Within r2SCAN+rVV10//rev-vdW-DF2, TiBr$_4$ adsorbed on a silicon-terminated C54 TiSi$_2$(111) surface already carrying 3.7 N(CH$_3$)$_2$ per square nanometer (surface cell area 1.36 nm²) (remark: a rough estimate, and no saddle; the path's top lies elsewhere) is found to have an energy cost of forcing the molecule through the layer, with respect to the gas of 0.24 eV.

adsorbed SiH$_3$CH$_3$ on the Ni-terminated δ-phase Ni$_2$Si(100) slab (lattice parameters b < a < c) with a preadsorbed CH$_3$ coverage of 7.6 nm⁻² (surface cell area 1.05 nm²) was studied in rev-vdW-DF2 (remark: a rough estimate, and no saddle), where its energy cost of forcing the molecule through the layer, with respect to the gas equals 0.80 eV.